{"formula": "tetragonal CrPd₅Cu₂", "sg": "I4/mmm", "xc": "r²SCAN", "remark": "not the ground state", "calculated band gap [eV]": 0.0}
{"formula": "Sc2MnNiO6", "sg": "P21/c", "xc": "HSE", "calculated band gap [eV]": 3.0}
{"formula": "orthorhombic SbNO", "sg": "I2₁2₁2₁", "case": "uniaxially strained by -1.5% along [001]", "xc": "HSE", "calculated band gap [eV]": 2.6}
{"formula": "orthorhombic Nb₆Mo₅Co", "sg": "Immm", "xc": "r²SCAN", "calculated band gap [eV]": 0.0}
{"formula": "rhombohedral MoCo₃Si₄", "sg": "R3", "xc": "HISS", "calculated band gap [eV]": 0.0}
{"formula": "trigonal BaFeSO₆", "sg": "P312", "xc": "mBEEF", "calculated band gap [eV]": 1.0}
{"formula": "trigonal Ca₂NiPtO₆", "sg": "P3̄m1", "xc": "r²SCAN", "calculated band gap [eV]": 1.1}
{"formula": "tetragonal Au₃Al", "sg": "I4/mcm", "xc": "HSE", "calculated band gap [eV]": 0.0}
{"formula": "rhombohedral Sn₃Zn₂Te₅", "sg": "R3̄m", "xc": "r2SCAN+rVV10", "calculated band gap [eV]": 0.0}
{"formula": "BaCa3Sn2Sb4", "sg": "C2", "case": "at 4 GPa", "xc": "HSE", "calculated band gap [eV]": 0.0}
{"formula": "tetragonal Y₂MnNi₄As₃", "sg": "P4̄m2", "xc": "DFT-LDA", "calculated band gap [eV]": 0.0}
{"formula": "KO", "sg": "Cmce", "case": "-1.5% uniaxial strain along [100]", "xc": "B1WC", "remark": "doubtful: the k-points may have missed a band edge, or a crossing of bands", "calculated band gap [eV]": 4.1}
{"formula": "tetragonal Ba₂FeTaO₆", "sg": "P4/mmm", "case": "biaxially strained by -0.8% in the (001) plane", "xc": "DFT-LDA", "remark": "not the ground state", "calculated band gap [eV]": 0.0}
{"formula": "rhombohedral BaB₂GeO₆", "sg": "R3̄", "xc": "DFT-LDA", "calculated band gap [eV]": 4.1}
{"formula": "cubic HfAuZn₄", "sg": "F4̄3m", "xc": "HSE", "calculated band gap [eV]": 0.0}
{"formula": "triclinic C₂₀H₁₄N₄", "sg": "P1̄", "case": "at 6 gigapascals", "xc": "PBEsol+D3(BJ)", "calculated band gap [eV]": 1.7}